{"formula": "loss of one H atom from adsorbed CH₃NH₂ to the surface, forming CH₃NH* and H*, on Si-terminated Mo₅Si₃(110)", "xc": "rev-vdW-DF2", "remark": "not checked against measurements", "reaction energy with each species adsorbed separately [eV]": -0.89}
{"formula": "dissociation of adsorbed N₂H₄ into NH₂NH* and H* on Rh(111) bearing 1.3 hexafluoroacetylacetonate per nm²", "case": "1.57 nm² cell, hfac: hexafluoroacetylacetonate", "xc": "r2SCAN+rVV10//rev-vdW-DF2", "remark": "not checked against measurements; the slab's lower magnetic state isn't used", "reaction energy with each species adsorbed separately [eV]": -0.17}
{"formula": "reaction cyclo[CH(SiH₃)CHCHCHCH]* → cyclo[CH(SiH₂)CHCHCHCH]* + H* on Mo/Si-terminated tetragonal MoSi₂(110)", "xc": "rev-vdW-DF2", "remark": "not checked against measurements", "reaction energy with each species adsorbed separately [eV]": -0.11}
{"formula": "N transfer from adsorbed HfNF₃ to the Hf/N-terminated HfN(100) surface to give HfF₃* and N*", "xc": "RPBE//rev-vdW-DF2", "remark": "this method puts whole depositions too far uphill", "reaction energy with each species adsorbed separately [eV]": 2.42}
{"formula": "elementary step TaCl* → Ta* + Cl* on the Al-terminated Al₃Ta(110) surface bearing 17.2 pre-adsorbed Al per nm²", "case": "supercell area of 1.4 nm²", "xc": "rev-vdW-DF2", "remark": "this method puts whole depositions too far uphill; the surface itself rearranges; an adsorbed state may be short-lived", "reaction energy with each species adsorbed separately [eV]": 1.25}
{"formula": "amorphous SiO₂ with a surface OH density of 4.1 nm⁻²", "case": "reaction (O)2Zr(NMe2)2* + H2O → (O)2Zr(NMe2)(OH)* + HNMe2 (co-reactant's ligand exchange; following O-H* + Zr(NMe2)4 → O-Zr(NMe2)3* + HNMe2 and then O-H* + O-Zr(NMe2)3* → (O)2Zr(NMe2)2* + HNMe2; the grafted Zr is bonded to two O and one OH of the surface), cell area 1.45 nm²", "xc": "RPBE//r2SCAN+rVV10", "remark": "not checked against measurements; one patch of a glass that a learned potential made", "final-state energy with the by-product desorbed, referenced to the isolated reactants [eV]": -0.87, "final-state energy with the by-product desorbed, referenced to the isolated reactants (best site found) [eV]": -0.95, "ΔE (separated reactants → adsorbed products, before desorption) [eV]": -1.40, "E_des of the gas-phase product [eV]": 0.52}
{"formula": "otherwise clean InP(110)", "case": "reaction C2H5* + H* → C2H6(g) (recombinative desorption) at two bonded surface atoms (In-C2H5 and P-H), 1.47 nm² cell", "xc": "HSE06-D3(BJ)//r2SCAN+rVV10", "remark": "not checked against measurements", "ΔE_rxn (separated products) [eV]": -0.04, "surface reaction energy excluding product desorption [eV]": -0.39, "desorption energy of the gas-phase product [eV]": 0.36}
{"formula": "amorphous phase of LaAlO₃", "case": "reaction Al-O + CH3OH → Al-OCH3 + H-O of one molecule with one Al-O bond, for cleavage of an individual 1.72 Å Al–O bond chosen for a low-lying transition state, target Al bearing 4 O, departing O shared by 1 Al and 2 La at 103° and 143° to that bond", "xc": "r2SCAN on r2SCAN+rVV10 geometries", "remark": "the same calculation in r2SCAN+rVV10 missed its lab check on reaction energies; a learned potential made the glass; other bonds change too; the search is unsure in glasses with a metal; the attacked bond doesn't fully break", "energy of reaction from the separated gas molecule and glass, negative when energetically favored [eV]": 0.98}
{"formula": "amorphous Ta₂O₅ with 4.7 OH/nm²", "case": "reaction O-H* + O-Ti(OiPr)3* → (O)2Ti(OiPr)2* + iPrOH (later ligand exchange; following O-H* + Ti(OiPr)4 → O-Ti(OiPr)3* + iPrOH; the grafted Ti is bonded to two O and one OH of the surface), 1.27 nm² supercell", "xc": "r2SCAN+rVV10", "remark": "not checked against measurements; one patch of a glass that a learned potential made; the initial surface has a lower form", "ΔE_rxn (separated products) [eV]": 1.79, "ΔEr at the best site identified, products at infinite separation [eV]": 0.91, "surface reaction energy excluding product desorption [eV]": -0.07}
{"formula": "reaction Ir(EtCp)(chd)* + O* → Ir(EtCp)* + cyclo[CH(O)CHCH2CH2CHCH]* on Ir(100)", "case": "chd: 1,3-cyclohexadiene", "xc": "RPBE//rev-vdW-DF2", "remark": "this method puts whole depositions too far uphill; an adsorbed state has a lower form, perhaps behind a barrier", "reaction energy with each species adsorbed separately [eV]": -2.95}
{"formula": "amorphous phase of La₂O₃", "case": "reaction La-O + HBr → La-Br + H-O of one molecule with one La-O bond, one representative bond of length 2.41 Å between the attacked La (bound to 6 O) and the departing O (bound to 4 La, at 95°, 98° and 110° to the bond)", "xc": "r2SCAN on r2SCAN+rVV10 geometries", "remark": "the same calculation in r2SCAN+rVV10 missed its lab check on reaction energies; a learned potential made the glass; other bonds change too; the search is unsure in glasses with a metal; the molecule falls apart with no barrier; the attacked bond doesn't fully break", "energy of reaction from the separated gas molecule and glass, negative when energetically favored [eV]": -0.77}
{"formula": "pristine InAs(110) surface", "case": "etch step (*AsH)(*Cl)InCl2 → the surface without it + InCl3(g) (InCl3 leaving; once the site has reacted with 3 HCl), 1.57 nm² supercell", "xc": "rev-vdW-DF2//r2SCAN+rVV10", "remark": "not checked against measurements", "reaction energy including product desorption [eV]": 1.59, "desorption energy of the volatile product [eV]": 1.59}
{"formula": "CF₂(ads) → CF(ads) + F(ads) on the Pt(111) surface", "xc": "optB88-vdW//rev-vdW-DF2", "remark": "not checked against measurements", "reaction energy with each species adsorbed separately [eV]": 0.05}
{"formula": "CH₂CH* → CH₂C* + H* on θ-CuAl₂(101) (Al/Cu-terminated)", "xc": "optB88-vdW//rev-vdW-DF2", "remark": "not checked against measurements; the surface itself rearranges", "reaction energy with each species adsorbed separately [eV]": 0.50}
{"formula": "the reaction Ti(N(CH3)2)2Cl2* + H* → Ti(N(CH3)2)Cl2* + HN(CH3)2* on Si/Ti-terminated Ti5Si3(0001)", "xc": "r2SCAN+rVV10//rev-vdW-DF2", "remark": "this method puts whole depositions too far uphill; run without spin, with rev-vdW-DF2's change with spin added; the program warned about an electronic state", "reaction energy with each species adsorbed separately [eV]": 0.75}
{"formula": "CNH* decomposition to NH* + C* on Si-terminated HfSi (210) (axes ordered b < c < a)", "xc": "RPBE//rev-vdW-DF2", "remark": "not checked against measurements; the surface itself rearranges", "reaction energy with each species adsorbed separately [eV]": -0.46}
{"formula": "Ta(CH₃)(NH₃)Cl₂(ads) → Ta(NH₃)Cl₂(ads) + CH₃(ads) on ε-TaN(10-11) (N termination)", "xc": "optB88-vdW//rev-vdW-DF2", "remark": "this method puts whole depositions too far uphill", "reaction energy with each species adsorbed separately [eV]": -0.31}
{"formula": "a-Si₃N₄ slab carrying 4.3 F and 4.3 NH per nm² of surface", "case": "etch step (*N)3SiF + H(g) → (*N)2SiF• + *NH (H• breaking the Si-N back bond, from the N side), initial-state d(Si–F) = 1.58 Å, d(Si–N) = 1.73, 1.77, 1.80 Å, broken bond 1.73 Å, 1.16 nm² surface cell", "xc": "rev-vdW-DF2//r2SCAN+rVV10", "remark": "not checked against measurements; its edge-sharing tetrahedra may be unusually reactive; one patch of a glass that a learned potential made; one site of one small amorphous model; other bonds change too; the surface is metastable, as it has a lower form", "product energy minus the sum of the isolated reactant energies [eV]": 0.93}
{"formula": "*CH₃CHCCHCCHCH → *CH₃CCCHCCHCH + *H on the Co/Si-terminated CoSi₂(110) facet", "xc": "RPBE//rev-vdW-DF2", "remark": "not checked against measurements", "reaction energy with each species adsorbed separately [eV]": 0.81}
{"formula": "Ta(110) with 0.8 F per nm² on its terrace", "case": "etch step *TaF2 + *F → TaF3(g) (the Ta is an adatom, and takes F from the terrace), 1.23 nm² cell", "xc": "rev-vdW-DF2//r2SCAN+rVV10", "remark": "not checked against measurements", "reaction energy excluding product desorption [eV]": 0.74, "reaction energy to the most stable adsorbed product state found [eV]": 0.54}
{"formula": "AlN(10-10), with one NH2 on each top Al and one H on each top N", "case": "etch step *Al + *NH2 + HCl(g) → *Al-Cl + NH3(g) (HCl turning NH2 into NH3; once the site has reacted with 1 HCl), 0.93 nm² cell", "xc": "HSE06-D3(BJ)//r2SCAN+rVV10", "remark": "not checked against measurements; other bonds change too", "ΔE on going from isolated reactants to isolated products at the preferred site among those tested [eV]": -0.10}
{"formula": "hydroxylated anatase TiO2(001), with 4.7 terminal OH per nm²", "case": "reaction O-H* + O-Ti(NEt2)3* → (O)2Ti(NEt2)2* + HNEt2 (later ligand exchange; following O-H* + Ti(NEt2)4 → O-Ti(NEt2)3* + HNEt2; the grafted Ti is bonded to one O of the surface), 1.28 nm² cell", "xc": "HSE06-D3(BJ)//r2SCAN+rVV10", "remark": "not checked against measurements", "ΔEr at the best site identified, products at infinite separation [eV]": -0.20}
{"formula": "borophosphosilicate glass with three B and two P to 14 Si (modelled as Si28B6P4O75)", "case": "reaction P-O + H2S → P-SH + H-O of one molecule with one P-O bond, mean over 3 typical bonds", "xc": "PBE0-D3(BJ) on r2SCAN+rVV10 geometries", "remark": "the same calculation in r2SCAN+rVV10 missed its lab check on reaction energies; the glass is a bond-switching model", "energy of reaction from the separated gas molecule and glass, negative when energetically favored [eV]": 0.65}
{"formula": "Cl-terminated (-111) surface of monoclinic HfO₂ with 9.2 Cl atoms per nm²", "case": "ligand transfer Cl* + CF3COOH → CF3COO* + HCl, which hands CF3COO to a top Hf atom (originally bonded to 4 O and 3 Cl), 1.31 nm² supercell", "xc": "ωB97M-V//r2SCAN+rVV10", "remark": "not checked against measurements; a far lower form of the product probably exists; includes the strain of a crowded layer", "reaction energy before product desorption, relative to the separated reactants [eV]": -0.26}
{"formula": "the reaction SiH3Cl* → SiH3* + Cl* on Ni/Si-terminated NiSi(111) precovered with 2.6 PF3 per nm²", "case": "1.16 nm² cell", "xc": "optB88-vdW//rev-vdW-DF2", "remark": "not checked against measurements; an adsorbed state may be short-lived", "reaction energy with each species adsorbed separately [eV]": -1.39}
{"formula": "amorphous phase of Hf₂Si₂O₅N₂", "case": "reaction Si-O + HCl → Si-Cl + H-O of one molecule with one Si-O bond, site-averaged over 3 representative bonds", "xc": "r2SCAN+rVV10", "remark": "this method missed its lab check on reaction energies; a learned potential made the glass; the search is unsure in glasses with a metal; many such bonds gave no path; at some sites the attacked bond doesn't fully break", "energy of reaction from the separated gas molecule and glass, negative when energetically favored [eV]": 2.08}
{"formula": "amorphous HfSiO4", "case": "reaction Hf-O + HBr → Hf-Br + H-O of one molecule with one Hf-O bond, at one 2.17 Å bond picked as typical, with the attacked Hf bonded to 6 O, and the leaving O to 3 Hf at angles of 104° and 121° to the bond", "xc": "PBE0-D3(BJ) on r2SCAN+rVV10 geometries", "remark": "the same calculation in r2SCAN+rVV10 missed its lab check on reaction energies; a learned potential made the glass; other bonds change too; the search is unsure in glasses with a metal; the molecule falls apart with no barrier", "energy of reaction from the separated gas molecule and glass, negative when energetically favored [eV]": 0.55}
{"formula": "H/Ge(111) at a coverage of one H on every top-layer Ge atom", "case": "etch step (*Ge)2GeF2 + F2(g) → (*Ge)GeF3 + *GeF (F2 breaking the Ge-Ge back bond; once the site has reacted with 1 HF), cell area 1.25 nm²", "xc": "r2SCAN+rVV10", "remark": "not checked against measurements; a ligand bridges two atoms, which the equation doesn't show; other bonds change too", "product energy minus the sum of the isolated reactant energies [eV]": -4.78}
{"formula": "Co(Me-amd)(a) → Co(a) + Me-amd(a) on Co(0001)", "case": "Me-amd: N,N'-dimethylacetamidinate", "xc": "RPBE//rev-vdW-DF2", "remark": "this method puts whole depositions too far uphill", "reaction energy with each species adsorbed separately [eV]": 0.01}
{"formula": "AlH(CH₃)₂Cl + NiCl → AlH(CH₃)Cl + Ni(CH₃)Cl reaction with all species adsorbed on Al-terminated Ni₂Al₃(10-11)", "xc": "optB88-vdW//rev-vdW-DF2", "remark": "this method puts whole depositions too far uphill", "reaction energy with each species adsorbed separately [eV]": -0.14}
{"formula": "the reaction NH* → H* + N* on Mo(321) precovered with 14.4 NH per nm²", "case": "1.11 nm² cell", "xc": "RPBE//rev-vdW-DF2", "remark": "not checked against measurements; the layer rearranges into a higher form than its reference, and a lower one may exist; the search may have missed a lower arrangement of the layer", "reaction energy with each species adsorbed separately [eV]": -0.55}
{"formula": "pristine GaP(110) surface", "case": "etch step SF4(g) → F (on 1 Ga) + SF3 (on 1 P) (SF4 breaking its S-F bond), 1.25 nm² supercell", "xc": "rev-vdW-DF2//r2SCAN+rVV10", "remark": "not checked against measurements", "reaction energy with the separated reactants as the zero of energy [eV]": -0.78}